We ran r2SCAN with HSE06 band edges on Bi on Ga's site in Ga3AlP4 (P-43m) (an ordered alloy) (remark: such peaks were too low in GaN) and found that its photoluminescence peak energy for radiative recombination of a conduction-band electron with the defect in charge state +1 is 1.04 eV.

When interstitial N in zircon (ZrSiO₄) is calculated with r2SCAN with HSE06 band edges (remark: a lower state may be missing; such peaks were too low in GaN), the photoluminescence peak energy for radiative recombination of a conduction-band electron with the defect in charge state 0 is 1.88 eV.

When Rh replacing Mg in Mg₃CdTe₄ (magnesium cadmium telluride) (P4̄3m) (atomically ordered alloy) is calculated with r2SCAN+rVV10 with HSE06 band edges (remark: such peaks were too low in GaN), the PL band maximum ħω_max for radiative capture of a VBM hole in charge state -1 is 1.59 eV.

We ran r2SCAN with HSE06 band edges on Pb on Li's site in ferroelectric LiNbO3 (R3c) (remark: such peaks were too low in GaN) and found that its photoluminescence peak energy for radiative recombination of a conduction-band electron with the defect in charge state +2 is 1.74 eV.

We ran r2SCAN with HSE06 band edges + a polaron self-interaction correction on Er replacing Pb in Pb₂ZrTiO₆ (lead zirconium titanium oxide) (R3m) (site 3a, first coordination shell 9 × O, average site–O distance 2.77 Å) (remark: such peaks were too low in GaN; this method missed its lab check on levels) and found that its PL band maximum ħω_max for radiative capture of a VBM hole in charge state 0 is 2.57 eV.

We ran r2SCAN with HSE06 band edges on interstitial Mn in rutile GeO₂ (remark: a lower state may be missing; an unsure finite-size correction; such peaks were too low in GaN) and found that its PL band maximum ħω_max for radiative capture of a VBM hole in charge state +2 is 1.25 eV.

When Si replacing Al in InAl₃As₄ (indium aluminum arsenide) (P4̄3m) (atomically ordered alloy) is calculated with r2SCAN with HSE06 band edges (remark: such peaks were too low in GaN; this method missed its lab check on levels), the PL band maximum ħω_max for radiative capture of a VBM hole in charge state -1 is 0.81 eV.

We ran r2SCAN with HSE06 band edges on Zr replacing Al in Ga₇AlAs₈ (gallium aluminum arsenide) (F4̄3m) (atomically ordered alloy) (remark: such peaks were too low in GaN; this method missed its lab check on levels) and found that its PL band maximum ħω_max for radiative capture of a VBM hole in charge state 0 is 1.04 eV.

When Pb replacing Mg in MgZn₇Se₈ (magnesium zinc selenide) (F4̄3m) (atomically ordered alloy) is calculated with r2SCAN with HSE06 band edges (remark: such peaks were too low in GaN), the photoluminescence peak energy for radiative recombination of a conduction-band electron with the defect in charge state +1 is 1.08 eV.

We ran r2SCAN with HSE06 band edges on vanadium replacing Si in hafnon (HfSiO₄) (remark: such peaks were too low in GaN; this method missed its lab check on levels) and found that its photoluminescence peak energy for radiative recombination of a conduction-band electron with the defect in charge state +1 is 2.61 eV.

When Cd replacing Mo in 2H-MoSe₂ is calculated with r2SCAN+rVV10 with HSE06 band edges (remark: such peaks were too low in GaN), the PL band maximum ħω_max for radiative capture of a VBM hole in charge state -2 is 1.01 eV.

We ran r2SCAN with HSE06 band edges + a polaron self-interaction correction on B replacing Ga in β-Ga₂O₃ (C2/m) (4i Wyckoff site, 4 O neighbours, mean distance 1.85 Å) (remark: such peaks were too low in GaN) and found that its photoluminescence peak energy for radiative recombination of a conduction-band electron with the defect in charge state +1 is 1.91 eV.